With PET-OMat-S (machine-learned potential), we obtain for tetragonal OsGaIn (space group No. 107) a G$_{VRH}$ of 70.89 GPa, an isotropic Young's modulus in the Voigt–Reuss–Hill (VRH) scheme of 179.6 GPa, an elastic stiffness c11 of 222.1 GPa, an elastic stiffness c12 of 117.5 GPa, an elastic stiffness c13 of 79.84 GPa and an elastic stiffness c33 of 174.6 GPa.
With PET-MAD-S 1.6 (machine-learned potential), we obtain for triclinic TaNb$_{7}$AlGaGe$_{2}$ (space group No. 1) a G$_{VRH}$ of 101.0 GPa, an isotropic Young's modulus in the Voigt–Reuss–Hill (VRH) scheme of 251.2 GPa, a highest Γ-point phonon frequency of the simulation cell of 406.3 cm-1, a mixing enthalpy with respect to P422 Ta$_{8}$AlGaGe$_{2}$ and P422 Nb$_{8}$AlGaGe$_{2}$ of -0.065 meV/atom, a ν$_{H}$ of 0.243 and a polycrystalline longitudinal sound velocity of 5.842 km/s.
Calculations on rhombohedral NiAgAl$_{2}$ (space group No. 160) with EAM (force field) yield a G$_{VRH}$ of 36.17 GPa, an isotropic Young's modulus in the Voigt–Reuss–Hill (VRH) scheme of 97.51 GPa, an elastic stiffness c11 of 168.1 GPa, an elastic stiffness c12 of 86.85 GPa, an elastic stiffness c13 of 74.75 GPa and an elastic stiffness c33 of 155.9 GPa.
Calculations on trigonal SrMg$_{2}$PAs (space group No. 156) with vdW-DF3-opt1 yield a G$_{VRH}$ of 40.50 GPa, an isotropic Young's modulus in the Voigt–Reuss–Hill (VRH) scheme of 97.46 GPa, an elastic stiffness c11 of 108.8 GPa, an elastic stiffness c12 of 32.65 GPa and an elastic stiffness c13 of 28.39 GPa.
Calculations on orthorhombic Al$_{3}$P$_{2}$As (space group No. 21) with PET-OMat-S (machine-learned potential) yield a G$_{VRH}$ of 44.37 GPa, an isotropic Young's modulus in the Voigt–Reuss–Hill (VRH) scheme of 111.7 GPa, a ν$_{H}$ of 0.259, a Vickers hardness (empirical model) of 6.700 GPa, a polycrystalline longitudinal sound velocity of 7.009 km/s and a S-wave velocity of the polycrystalline material of 3.998 km/s.
Calculations on rhombohedral LiSbSe$_{2}$ (space group No. 166) with PET-OMat-S (machine-learned potential) yield a G$_{VRH}$ of 22.19 GPa, an isotropic Young's modulus in the Voigt–Reuss–Hill (VRH) scheme of 55.94 GPa, an elastic stiffness c11 of 77.98 GPa, an elastic stiffness c12 of 26.80 GPa, an elastic stiffness c13 of 21.71 GPa and an elastic stiffness c33 of 58.51 GPa.
Calculations on MnReAl10 (space group Imm2) with PET-OMat-S (machine-learned potential) yield a G$_{VRH}$ of 77.45 GPa, an isotropic Young's modulus in the Voigt–Reuss–Hill (VRH) scheme of 192.7 GPa, a highest Γ-point phonon frequency of the simulation cell of 403.3 cm-1, a mixing enthalpy with respect to P-62m MnAl$_{5}$ and P-62m ReAl$_{5}$ of -6.765 meV/atom, a ν$_{H}$ of 0.244 and a polycrystalline longitudinal sound velocity of 6.938 km/s.
With rigid-ion Morse (force field), we obtain for orthorhombic Mg$_{2}$GeO$_{4}$ (space group No. 74) a G$_{VRH}$ of 70.61 GPa, an isotropic Young's modulus in the Voigt–Reuss–Hill (VRH) scheme of 184.9 GPa, a ν$_{H}$ of 0.309, a polycrystalline longitudinal sound velocity of 7.824 km/s, a S-wave velocity of the polycrystalline material of 4.110 km/s and a Debye temperature (elastic) of 624.7 K. In the lab, Mg2GeO4 (olivine structure, Pnma) shows a longitudinal speed of sound of 7.4 km/s (polycrystal, bulk density 4.028 g/cm3) and a transverse speed of sound of 4.16 km/s (polycrystal, bulk density 4.038 g/cm3). In the lab, Mg2GeO4 (spinel, Fd-3m) shows a shear modulus of 110 GPa (single crystal, 298 K).